DFT results

Formula  Space group  Theory  Volume [Å³/atom]
cubic Cu3Ga  Fm-3m  AM05  12